Computed values

Co5CaGe3 [Cmcm, orthorhombic] by r²SCAN -> ρλ figure of merit along the worst transport axis 38.0 ×10⁻¹⁶ Ω m², current spin polarization 58 %
Sn2Cu2Sm [P4/nmm, tetragonal] by r²SCAN -> L* 79, a* (CIELAB colour) -2, b* value 1, colour coordinate C* (CIELAB) 2
In3Rh2Nb3 [P-62m, hexagonal] by r²SCAN -> DOS at EF 0.42 per eV per atom
C4H10BN3 [P2_1/c, monoclinic] by r²SCAN+rVV10 -> formation energy -0.07 eV atom⁻¹
La3Rh3Bi4 [I-43d] by r²SCAN+rVV10 -> ε2^inter(3 eV) 14, ε2^inter(5 eV) 10
TiTeSe [P3m1] by r²SCAN+rVV10 -> Ti 3d electron count per atom (filled states) 2.8, mean energy of the filled titanium 3d states measured from the Fermi level -2.78 eV, Te 5s electron count per atom (filled states) 1.9, mean energy of the filled tellurium 5s states measured from the Fermi level -11.25 eV, Te 5p electron count per atom (filled states) 4.3, mean energy of the filled tellurium 5p states measured from the Fermi level -2.81 eV
AgPd4B [Immm, orthorhombic] by r²SCAN -> average volume per atom 14.2 Å3/atom
InAgSe2 [R-3m, rhombohedral] by r²SCAN -> mean energy of the filled selenium 4p states measured from the Fermi level -2.72 eV